First-principles data

product state of O-H* + MoO2(acac)2 → O-MoO2(acac)* + Hacac on a-TiO2 at 4.1 OH nm⁻², reaction MoO2(acac)* + H2 → (MoO2(acac)·H2)* (with its H-H bond parted), cell footprint 1.46 nm²
functional: optB88-vdW//r2SCAN+rVV10
remark: not checked against measurements; a structure isn't fully relaxed; one patch of a glass that a learned potential made; the precursor's own reaction is doubtful
adsorbed-product state energy with respect to the isolated reactants (with annealing of the surface): 0.28 eV

Cu(100)(c(2×2))-Cl with Cl at θ = 0.5 in hollow sites of fourfold coordination, reaction Ru(tmm)(CO)3 → Ru(tmm)(CO)2* + CO* (and then CO leaves to the gas; Ru(tmm)(CO)3 = tricarbonyl(trimethylenemethane)ruthenium), cell footprint 1.01 nm²
functional: RPBE//r2SCAN+rVV10
remark: not checked against measurements
adsorbed-product state energy with respect to the isolated reactants (with annealing of the surface): 1.76 eV
overall energy change from isolated reactants to isolated products (with annealing of the surface): 2.13 eV
ΔE_des (gaseous product): 0.37 eV

bare Ru(0001), reaction AlHMe2 → AlCH4* + CH2* + H* (in which further bonds part too; AlHMe2 = hydridodimethylaluminium), 1.01 nm² cell
functional: rev-vdW-DF2//r2SCAN+rVV10
remark: not checked against measurements
ΔE_r for forming the adsorbed products from the non-interacting reactants: -3.52 eV

OH-terminated amorphous HfO2 (6.7 OH nm⁻²), reaction O-H* + HfCp(NMe2)3 → O-Hf(C5H5)(NMe2)2* + HNMe2 (HfCp(NMe2)3 = (cyclopentadienyl)tris(dimethylamido)hafnium) at a full inhibitor layer of 1,2,4-triazole (bound by triazole + OH* → C2H2N3* + H2O; 4.2 per nm²), cell footprint 1.19 nm²
functional: optB88-vdW//r2SCAN+rVV10
remark: not checked against measurements; a surface atom is drawn up, over an unknown barrier; one patch of a glass that a learned potential made
ΔE_r for forming the adsorbed products from the non-interacting reactants: -0.72 eV
reaction energy from the separated reactants to the separated products: -0.07 eV

OH-terminated amorphous SiO2 (4.1 OH nm⁻²), reaction O-H* + Co(iPr-amd)2 → O-Co(iPr-amd)* + HiPr-amd (Co(iPr-amd)2 = bis(N,N'-diisopropylacetamidinato)cobalt) at a full inhibitor layer of (dimethylamino)trimethylsilane (bound by SiMe3(NMe2) + H* → SiC3H9* + C2H7N; 2.8 per nm²), cell footprint 1.45 nm²
functional: optB88-vdW//r2SCAN+rVV10
remark: not checked against measurements; one patch of a glass that a learned potential made; the slab has a lower form
reaction energy from the separated reactants to the separated products: 0.68 eV

clean W(110) surface, reaction C8H10N* + H2O → PhNMe2 + OH* at a full inhibitor layer of N,N-dimethylaniline (bound by PhNMe2 → C8H10N* + ½ H2; 2.0 per nm²), cell footprint 1.48 nm²
functional: RPBE//r2SCAN+rVV10
remark: r2SCAN+rVV10 missed its lab check on layers' densities and losses
ΔE_r for forming the adsorbed products from the non-interacting reactants: 0.47 eV
reaction energy from the separated reactants to the separated products: -0.85 eV
ΔE_des (gaseous product): -1.33 eV

clean TiN (100) facet, reaction MoCl5 → MoCl4* + Cl* at a full inhibitor layer of p-toluidine (bound by toluidine → C7H8N* + ½ H2; 5.6 per nm²), less one molecule per cell,, cell footprint 1.78 nm²
functional: r2SCAN+rVV10
remark: not checked against measurements
ΔE_r for forming the adsorbed products from the non-interacting reactants: -0.18 eV

w-CoO(0001) with a bridging OH density of 5.7 × 10¹⁴ cm⁻² (Co native oxide model), reaction Ru(acac)2(CO)2 → RuC12H14O6* (in which the surface's O-H bond parts; Ru(acac)2(CO)2 = bis(acetylacetonato)dicarbonylruthenium), cell footprint 1.40 nm²
functional: r2SCAN+rVV10
remark: not checked against measurements
ΔE_r for forming the adsorbed products from the non-interacting reactants: -1.44 eV

clean Mo(110) surface, reaction Si(OH)(OtBu)3 → Si(OH)(OtBu)2* + OtBu* (Si(OH)(OtBu)3 = tris(tert-butoxy)(hydroxy)silane) at a full inhibitor layer of (dimethylamino)trimethylsilane (bound by SiMe3(NMe2) → SiC5H14N* + ½ H2; 2.0 per nm²), cell footprint 1.54 nm²
functional: optB88-vdW//r2SCAN+rVV10
remark: not checked against measurements; a product has no bond to the surface, and might desorb; other bonds change too; the inhibitors move aside, over an unknown barrier
ΔE_r for forming the adsorbed products from the non-interacting reactants: 1.75 eV

bare NiAl(110), reaction [C4H9S]* + MoO2Cl2 → Cl* + [C4H9S]MoO2Cl at a full inhibitor layer of butanethiol (bound by BuSH → C4H9S* + ½ H2; 6.5 per nm²), less one molecule per cell,, 0.92 nm² cell
functional: rev-vdW-DF2//r2SCAN+rVV10
remark: not checked against measurements; the reference layer relaxed to a lower form
reaction energy from the separated reactants to the separated products: 0.07 eV

bare cubic TaN(100), distorted, reaction MoO2Cl2 → MoO2Cl* + Cl* at a full inhibitor layer of acetic acid (bound by AcOH → C2H3O2* + ½ H2; 5.2 per nm²), cell footprint 1.54 nm²
functional: optB88-vdW//r2SCAN+rVV10
remark: not checked against measurements; the ideal slab's distortion is peculiar to this cell
ΔE_r for forming the adsorbed products from the non-interacting reactants: 0.94 eV

adsorbate-free amorphous Al2O3, reaction Ru(tmm)(CO)3 → RuC7H6O3* (in which its C bonds to the surface's O; Ru(tmm)(CO)3 = tricarbonyl(trimethylenemethane)ruthenium), cell footprint 1.11 nm²
functional: HSE06-D3(BJ)//r2SCAN+rVV10
remark: not checked against measurements; one patch of a glass that a learned potential made
ΔE_r for forming the adsorbed products from the non-interacting reactants: -1.39 eV